O monovacancy with additional H and F near the interface of amorphous InGaZnO4 capped with amorphous SiO2 (model 2), 1.2 Å from interface 1 on the amorphous InGaZnO4 side
functional: HISS
remark: one site in one model; not checked against measurements
binding energy (positive if bound) relative to a free H atom and a free F atom (Fermi level at the CBM of amorphous InGaZnO4): 6.95 eV